DFT results

compound & symmetry & case & method & remark & result \\
\hline
aqueous cleavage of the Si-O bond of Si(OH)2-O in the ring Si(OH)2O(Si(OH)2O)3 (a cluster model of SiO2) by F⁻ & - & 3 extra explicit H2O, [etchant] = 1 M, associative pathway & LC-ωPBE-D3(BJ)/SMD//B3LYP-D4 & this method missed its lab check & free energy of activation ΔG$_{act}$ (25 °C, max. rise from reactants or any prior minimum) 56.2 kJ/mol; log10 of the per-bond transition state theory rate in s⁻¹ at 25 °C in 1 M etchant 2.9 \\
CuAu-I ordered InGaAs$_{2}$ & P$\bar{4}$m2 & Zn substitutional on Ga, In and Ga in alternate (001) planes (the real alloy is mostly random), charge -1, atom: In with 4 As at 2.60 to 2.64 Å, 4.1 Å from the defect & DFT (r2SCAN) & - & ground-state Bader charge of In 0.70 e; change in In Bader charge relative to the perfect crystal -0.01 e \\
BiScO$_{3}$ with the defect pyrochlore structure & - & P1 symmetry, relaxed to zero stress & HSE06 on r2SCAN+rVV10 geometries & not checked against measurements; the defect-pyrochlore cell is partly reconstructed; the defect-pyrochlore cell's phonons weren't tested & computed bandgap energy 3.9 eV \\
AlN(0001) with θ(NH$_{2}$) = 0.75 and θ(NH$_{3}$) = 0.25 per top-layer Al atom & - & reaction N-H* + MoO2(acac)2 → N-MoO2(acac)* + Hacac (MoO2(acac)2 = bis(acetylacetonato)dioxomolybdenum), slab cell with a surface area of 1.00 nm² & rev-vdW-DF2//r2SCAN+rVV10 & not checked against measurements; other bonds change too; the polar slab has an unscreened field & overall energy change of reaction from isolated reactants to isolated products 0.15 eV \\
one tin atom substituting for silicon in the uppermost plane of the silicon-terminated (112) face of tetragonal WSi$_{2}$ & - & - & rev-vdW-DF2 & this method missed its lab check on pure metals & energy change on replacing one silicon atom with tin (source: solid α-tin, sink: solid silicon) -0.55 eV; segregation energy relative to the equivalent site 4.4 Å below the surface (negative if this site is favored) -2.55 eV \\
an isolated pair of neutral Na and Ag atoms & - & lowest electronic state found, head-on collision, by centre-of-mass energy & scalar-relativistic ωB97M-V & not checked against measurements & distance of closest approach r$_{0}$ at E = 1 eV 1.870 Å; distance of closest approach r$_{0}$ at E = 3 eV 1.723 Å; distance of closest approach r$_{0}$ at E = 10 eV 1.487 Å; distance of closest approach r$_{0}$ at E = 30 eV 1.246 Å; distance of closest approach r$_{0}$ at E = 100 eV 0.977 Å; distance of closest approach r$_{0}$ at E = 300 eV 0.727 Å \\
tetragonal Hf$_{0.5}$Zr$_{0.5}$O$_{2}$ (P42/nmc) with cation sites 6.25% occupied by W and 3.12% vacant as charge compensation & - & no applied stress, one SQS realization with cell contents Zr$_{15}$Hf$_{14}$W$_{2}$O$_{64}$ & r2SCAN+rVV10 & not checked against measurements; the tetragonal cell is distorted, and is tetragonal only on average & Hill-averaged bulk modulus 175 GPa; VRH shear modulus 53 GPa \\
a free-standing (001) film of 6 cation layers cut from polar orthorhombic (Pca21) Hf0.5Zr0.5O2 & - & polar axis c, Hf and Zr in alternate planes, with 1 × (O replaced by 2 F) on each face per 26 Å² cell, faces named by its polarization as cut & PBEsol on r2SCAN+rVV10 geometries & not checked against measurements; the film left that phase as it relaxed, and what it became depends on the search; rough, as the bare film leaves this phase & reaction energy relative to the bare film per O replaced by 2 F, consuming HF and releasing H$_{2}$O (negative if favorable) -2.546 eV \\
chlorinated m-HfO$_{2}$($\bar{1}$11), Cl areal density 9.2 × 10¹⁴ cm⁻² & - & reaction Hf* + Cl* + C2H6(g) → Hf(C2H5)* + HCl(g) at a top Hf atom (originally bonded to 4 O and 3 Cl), A = 1.31 nm² per surface cell & r2SCAN+rVV10 & not checked against measurements; includes the strain of a crowded layer; may include a rearrangement of the surface & reaction energy of the ligand's uptake 1.98 eV \\
Ni/Si-terminated NiSi(010) with one Si atom 5.0 Å below the surface replaced by Cl & - & lattice parameters b < a < c & RPBE on rescaled rev-vdW-DF2 geometries & the same calculation in rev-vdW-DF2 missed its lab check on pure metals & substitution energy ΔE$_{sub}$ (Cl source: HCl gas minus 0.5 H$_{2}$, Si sink: solid Si) 3.57 eV \\
β-Ga$_{2}$O$_{3}$ & - & C substitutional on O complexed with a C substitutional on O, charge -1, spin 1/2, on the O site with 3 Ga at a mean 1.87 Å and the O site with 3 Ga at a mean 1.87 Å, about C2h symmetry, nucleus: O with 3 Ga at 1.83 to 1.96 Å, 3.18 Å from the atom with the most spin, mean of 4 alike & r2SCAN on HSE06 geometries & in a test radical the isotropic part was over 25% off the all-electron value & isotropic ¹⁷O hyperfine constant A$_{iso}$ -0.82 MHz; electron–nuclear dipolar coupling constant T for ¹⁷O (A∥ = A$_{iso}$ + 2T) -1.09 MHz \\
hydroxylated α-Al2O3(0001), with 15.3 bridging OH per nm² & - & band of the O-C stretch of CH3 bonded to O (the lower in wavenumber of 2 such; 2 modes per cell) at the reacting site after the step O-H* + Hf(OMe)4 → O-Hf(OMe)3* + MeOH, 1.4 nm² cell & r2SCAN+rVV10 & such values missed their lab check in r2SCAN+rVV10; the product may have lower forms & ω$_{harm}$ (intensity-weighted mean) 1109 1/cm \\
(101)-oriented α-cristobalite SiO$_{2}$ with surface concentrations of 2.4 × 10¹⁴ OSi(CH3)3/cm² and 2.4 × 10¹⁴ OH/cm² & - & surface C atom (bonded to 3 H and Si; level with the surface's top heavy atom; one of 4 alike) & PBEsol ΔSCF on r2SCAN+rVV10 geometries & its lab check passed, but had no case like this; one of several forms of this termination & C 1s ionization potential (IP, relative to vacuum, aligned to one experimental line) 289.03 eV \\
AlN (wurtzite), In content 16.7% of cation sites & - & biaxially strained (+3%) (0001) film, single Al$_{40}$In$_{8}$N$_{48}$ SQS, coherent polarization reversal through the layered hexagonal phase & HSE06 on r2SCAN+rVV10 geometries & not checked against measurements & polarization reversal barrier 301.4 meV per formula unit \\
a-InGaZnO$_{4}$ (cooling rate 270 K/ps) & - & O atom (bonded to 2 In and 2 Zn; 2.88 Å from the defect) at an O vacancy (charge 0; the missing O was bonded to 1 In, 1 Ga and 2 Zn; nearest metals Zn at 1.8 Å, Ga at 1.9 Å, In at 2.0 Å, Zn at 2.5 Å and Zn at 3.7 Å) & DFT (r2SCAN) & not checked against measurements; a learned potential made the glass; with the core hole its sign may differ & initial-state oxygen 1s core-electron binding energy minus its mean value in the film without defects 0.03 eV; initial-state contribution to the O 1s binding energy shift, referenced to the same atom with no defect present -0.20 eV \\
α-AlF$_{3}$(11$\bar{2}$0) surface & - & reaction Al* + 3 F* + 2 Al(CH3)3(g) → Al vacancy + 3 AlF(CH3)2(g) at a top Al atom (originally bonded to 5 F), A = 1.39 nm² per surface cell & RPBE//r2SCAN+rVV10 & r2SCAN+rVV10 missed its lab check on which materials etch & ΔE$_{overall}$ per atom removed 1.66 eV \\
gas-phase reaction Rh(C5Me5)(cod) → Rh(cod) + C5Me5 & - & cod: 1,5-cyclooctadiene & ωB97M(2)//PBE0-D3(BJ) & not checked against measurements; far from the other functionals & reaction enthalpy for bond cleavage at 298 K 439.8 kJ/mol \\
a regular O atom near the interface of amorphous HfO2 on amorphous In2O3 & - & 2.4 Å into the amorphous In2O3 from interface 1, total charge +1, reaction: O-H → H on another O, sought towards the channel's middle & HISS + transition-state theory with a kT/h prefactor & one path at one site in one model; not checked against measurements & lg(k$_{f}$/s⁻¹), ZPE-corrected, at 125 °C 9.5; lg(k$_{f}$/s⁻¹), ZPE-corrected, at 400 °C 11.1; common logarithm of the zero-point-corrected back-reaction rate in s⁻¹ at 125 °C -7.2; common logarithm of the zero-point-corrected back-reaction rate in s⁻¹ at 400 °C 1.3 \\
gas-phase DEA reaction BHBr$_{2}$ + e⁻ → BBr$_{2}$ + H⁻ & - & - & B2GP-PLYP-D3(BJ)//ωB97X-D3(BJ) & not checked against measurements & 0 K thermochemical threshold energy 3.81 eV \\
CuAl$_{2}$ & I4/mcm & diffusion of interstitial S, in the direction of most rapid transport, [001] & r2SCAN + harmonic transition-state theory & not checked against measurements; most of the impurity would be trapped at vacancies, so a measured diffusivity would be lower & common logarithm of the diffusion constant in m² s⁻¹ at 100 °C -23.0; common logarithm of the diffusion constant in m² s⁻¹ at 400 °C -15.4; common logarithm of the diffusion constant in m² s⁻¹ at 800 °C -11.8; Arrhenius activation energy E$_{a}$ of diffusion at 400 °C 1.27 eV; common logarithm of the diffusion frequency factor D₀ in m²/s at 400 °C -5.9 \\
α′-Ag$_{3}$In & - & r²SCAN geometry & PBEsol + Boltzmann transport with a constant mean free path & not checked against measurements & transverse orbital magnetoresistance Δρ/ρ at Bλ = 100 T nm (averaged over three axes) 1.5 %; transverse orbital magnetoresistance Δρ/ρ at Bλ = 1000 T nm (averaged over three axes) 38 %; longitudinal orbital magnetoresistance Δρ/ρ at Bℓ = 100 T nm, averaged over three axes 1.1 %; longitudinal orbital magnetoresistance Δρ/ρ at Bℓ = 1000 T nm, averaged over three axes 26 % \\
water interstitial (H2O or 2 OH) in amorphous In-Ga-Zn oxide of atomic ratio In:Ga:Zn = 3:1:2 & - & at a site beside a void where it rests at charge 0 as two hydroxyls, with O bonded to Zn at 2.05 Å, In at 2.23 Å, In at 2.36 Å, and O bonded to In at 2.07 Å, In at 2.15 Å, Fermi level at the conduction band minimum, against water vapour & HISS & a learned potential made the glass; not checked against measurements, and a related check on crystals missed; without dispersion; one site in one model & defect formation energy E^f[X^q] for q = 0 -0.85 eV \\
single N atom on pristine freestanding graphene & - & at the point of landing & r2SCAN+rVV10 & - & perpendicular distance to the sheet mid-plane 1.47 Å; net Bader charge of nitrogen -0.58 e; magnetic moment in the PAW sphere of N 0.66 μB; minimum N(guest)–C(sheet) distance 1.47 Å; maximum atomic displacement in the sheet 0.51 Å; magnetic moment from the integrated net spin density 1 μB \\
bare TiSi$_{2}$(001) in the C54 phase & - & reaction HfCl4 → HfCl3* + Cl* at a full inhibitor layer of 3-hexyne (bound by hexyne → C6H9* + H*; 2.6 per nm²), slab cell with a surface area of 1.57 nm² & r2SCAN+rVV10 & an unconfirmed saddle; other bonds change too; the slab has a lower form & reacting Hf–Cl bond distance at the saddle point 3.29 Å; reacting Hf–Ti bond distance at the saddle point 3.42 Å; reacting Cl–Ti bond distance at the saddle point 2.48 Å \\
diamond cubic Si & Fd-3m & Mo on Si's site, charge -1, spin 1/2, about D2d symmetry, nucleus: Si with 3 Si at 2.35 to 2.36 Å and 1 Mo at 2.41 Å, 2.41 Å from the atom with the most spin, mean of 4 alike & r2SCAN on HSE06 geometries & the isotropic part lacks core polarization & A$_{iso}$(²⁹Si) 40.8 MHz; b(²⁹Si) (A∥ = a + 2b) 0.79 MHz \\
bare ruthenium(0001) & - & reaction Ru(EtCp)2 → C14H17Ru* + H* (by C-H scission; Ru(EtCp)2 = bis(ethylcyclopentadienyl)ruthenium) at a full inhibitor layer of N,N-dimethylaniline (bound by PhNMe2 → C8H10N* + ½ H2; 1.9 per nm²), less one molecule per cell,, slab cell with a surface area of 1.57 nm² & optB88-vdW//r2SCAN+rVV10 & not checked against measurements & reaction energy from the separated reactants to the adsorbed products -1.73 eV \\
cleavage of the Sn–O bond of Sn(OH)$_{3}$–OSi(OH)$_{3}$, a molecular model of tin silicate, by H$_{2}$O$_{2}$ in aqueous solution with retention of the O–O linkage & - & microsolvated by 3 extra waters, 1 mol/L etchant, metal binds the entering ligand first & ωB97M-V/SMD//B3LYP-D4 & this method missed its lab check; includes the metal's uptake of water; the metal may hold too few waters; forms with a further bridge, which can be much lower, were left out & free energy of the product complex with respect to the isolated reactants at 25 °C -4.2 kJ/mol \\
Si–C scission (cluster: Si(CH$_{3}$)$_{2}$(OH)-CH$_{3}$, model for: low-k OSG, etchant: aq. OH⁻) & - & adduct-free direct pathway, 1 M etchant, 3 added explicit waters & ωB97M-V/C-PCM//B3LYP-D4 & this method missed its lab check & free energy of the pre-reaction complex with respect to the isolated reactants at 25 °C 3.0 kJ/mol; Gibbs energy of the transition state relative to the separated reactants (Si-O forms, Si-C breaks and H transfer, 25 °C) 147.9 kJ/mol; free energy of the product complex with respect to the isolated reactants at 25 °C -88.1 kJ/mol \\
atomic O adsorbed on InP(100)-(2×2), ending in P dimers with one H each & - & areal density of adsorbates: 0.72 nm⁻² & RPBE-D3//r2SCAN+rVV10 & not checked against measurements; a bond of the surface opens & ΔE$_{ads}$ (negative means binding) -5.14 eV; adsorption energy using one-half the total energy of free O$_{2}$ as the zero -2.24 eV \\
Si$_{0.5}$Ge$_{0.5}$(100) slab with one Si-bound OH and one Ge-bound H per dimer, alternating between the two sides of the row & - & O atom (in Cl2HMoO2; bonded to Mo, and to Si and Ge of the surface) of reacted MoO2Cl2 (split into Cl2MoO (on Ge and H) and O (on Ge and Si)), adsorbed at an areal density of 0.82/nm² & PBEsol ΔSCF on r2SCAN+rVV10 geometries & its lab check passed, but had no case like this; one random arrangement of the alloy; other products may be lower & O 1s binding energy (referenced to the vacuum level of the adsorbate-free surface, calibrated to one measured line) 535.80 eV \\
non-crystalline In–Ga–Zn oxide with [In]:[Ga]:[Zn] = 2:1:2 & - & O atom (bonded to 1 In and 2 Ga; 3.03 Å from the defect) at interstitial H (charge -1; as H on metal; nearest metals Ga at 1.6 Å, Ga at 2.1 Å, Zn at 2.9 Å, Ga at 3.2 Å and Ga at 3.2 Å) & DFT (r2SCAN) & not checked against measurements; a learned potential made the glass; usually not the lowest form at this charge; without the cell's charged background, about 0.2 eV higher per unit of positive charge; with the core hole its sign may differ & initial-state oxygen 1s core-electron binding energy minus its mean value in the film without defects -0.24 eV; initial-state contribution to the O 1s binding energy shift, referenced to the same atom with no defect present 0.02 eV \\
reaction Ir(MeCp)(cod)(g) + 28 H2O(g) → Ir(s) + 14 CO2(g) + 75/2 H2(g) & - & cod: 1,5-cyclooctadiene & RPBE//rev-vdW-DF2 & this method missed its lab check, putting depositions too far uphill & ΔE$_{el}$ for the reaction 11.41 eV; Gibbs reaction energy at 200 °C, all gases at 1 bar each -6.94 eV; Gibbs reaction energy at 300 °C, all gases at 1 bar each -9.38 eV; Gibbs reaction energy at 400 °C, all gases at 1 bar each -11.92 eV \\